Crystal & System & Functional & Remark & Result \\
\hline
amorphous Si3N4 with surface densities of 4.3 NH2 and 4.3 NH per nm² & reaction N-H* + HfCp(NMe2)3 → N-Hf(C5H5)(NMe2)2* + HNMe2 (HfCp(NMe2)3 = (cyclopentadienyl)tris(dimethylamido)hafnium) at a full inhibitor layer of benzotriazole (bound by benzotriazole + NH2* → C6H4N3* + NH3; 3.4 per nm²), less one molecule per cell,, lateral cell area: 1.16 nm² & r2SCAN+rVV10 & one patch of a glass that a learned potential made; the slab has a lower form & reacting H-N distance at the transition state (shorter of two) 1.03 Å; reacting H-N distance at the transition state (longer of two) 1.92 Å; reacting Hf-N distance at the transition state (shorter of two) 2.28 Å; reacting Hf-N distance at the transition state (longer of two) 2.96 Å \\
amorphous HfO2 with 6.7×10¹⁴ OH/cm² & reaction O-H* + HfCp(NMe2)3 → O-Hf(C5H5)(NMe2)2* + HNMe2 (HfCp(NMe2)3 = (cyclopentadienyl)tris(dimethylamido)hafnium) at a full inhibitor layer of ethanol (bound by EtOH + OH* → C2H5O* + H2O; 5.9 per nm²), less one molecule per cell,, lateral cell area: 1.19 nm² & r2SCAN+rVV10 & one patch of a glass that a learned potential made & reacting H-N distance at the transition state 1.06 Å; reacting Hf-O distance at the transition state 2.70 Å; reacting O-H distance at the transition state 1.63 Å; reacting Hf-N distance at the transition state 2.27 Å \\
hydroxylated monoclinic ZrO2(-111) with 4.5 bridging OH nm⁻² & reaction [C4H8O]H* + Hf(NMe2)4 → [C4H8O]Hf(NMe2)3* + HNMe2 (Hf(NMe2)4 = tetrakis(dimethylamido)hafnium) at a full inhibitor layer of butanal (bound by butanal + H* → C4H9O*; 3.0 per nm²), less one molecule per cell,, lateral cell area: 1.33 nm² & r2SCAN+rVV10 & an unconfirmed saddle & reacting H-N distance at the transition state 1.43 Å; reacting Hf-O distance at the transition state 2.49 Å; reacting O-H distance at the transition state 1.14 Å; reacting Hf-N distance at the transition state 2.16 Å \\
amorphous TiO2 with 4.1 OH per nm² & reaction [C6H5N]H* + Ti(NMe2)4 → [C6H5N]Ti(NMe2)3* + HNMe2 (Ti(NMe2)4 = tetrakis(dimethylamido)titanium) at a full inhibitor layer of aniline (bound by aniline + OH* → C6H6N* + H2O; 2.7 per nm²), 1.46 nm² cell & r2SCAN+rVV10 & one patch of a glass that a learned potential made & reacting H-N distance at the transition state (shorter of two) 1.19 Å; reacting H-N distance at the transition state (longer of two) 1.41 Å; reacting Ti-N distance at the transition state (shorter of two) 2.10 Å; reacting Ti-N distance at the transition state (longer of two) 2.56 Å \\
amorphous SiO2 with 4.1 OH per nm² & reaction O-H* + HfCp(NMe2)3 → O-Hf(C5H5)(NMe2)2* + HNMe2 (HfCp(NMe2)3 = (cyclopentadienyl)tris(dimethylamido)hafnium) at a full inhibitor layer of methanesulfonic acid (bound by MeSO3H + OH* → CH3SO3* + H2O; 3.4 per nm²), less one molecule per cell,, 1.45 nm² cell & r2SCAN+rVV10 & an unconfirmed saddle; one patch of a glass that a learned potential made; the slab has a lower form & reacting H-N distance at the transition state 1.02 Å; reacting Hf-O distance at the transition state 3.01 Å; reacting O-H distance at the transition state 2.15 Å; reacting Hf-N distance at the transition state 2.32 Å \\
bare (100) face of TiN & reaction RuCp2 → C10H9Ru* + H* (by C-H scission, with the H going to the surface's N; RuCp2 = bis(cyclopentadienyl)ruthenium) at a full inhibitor layer of 3-hexyne (bound by hexyne → C6H9* + ½ H2; 2.8 per nm²), lateral cell area: 1.78 nm² & r2SCAN+rVV10 & a spectator ligand has slipped on or left its metal; an unconfirmed saddle & reacting H-N distance at the transition state 1.28 Å; reacting C-H distance at the transition state 1.54 Å; reacting C-Ti distance at the transition state 2.28 Å \\